Simulation summary

Compound	Space group	System	Theory	Result
Ba<sub>3</sub>Ta<sub>6</sub>Si<sub>4</sub>O<sub>26</sub>	P-62m	temperature: 600 K	r2SCAN meta-GGA	isochoric heat capacity 2.66 MJ/(m³ K)
C<sub>6</sub>H<sub>6</sub>CuN<sub>5</sub>	Pmmn	holes	r2SCAN + SOC	highest power factor over relaxation time (300 K) 12 ×10¹⁰ W/(m K² s); highest power factor over relaxation time (600 K) 14 ×10¹⁰ W/(m K² s); highest power factor over relaxation time (900 K) 12 ×10¹⁰ W/(m K² s)